First-principles data

Formula	Theory	Remark	Formation energy referenced to gas-phase CH4, NH3, H2O, SiH4 and H2 [eV]
Si(CH3)2(OCH(CH2N(CH3)2)(CH3)) adsorbed on Cu(111)	r2SCAN+rVV10//rev-vdW-DF2	the same calculation in rev-vdW-DF2 missed its lab check	3.18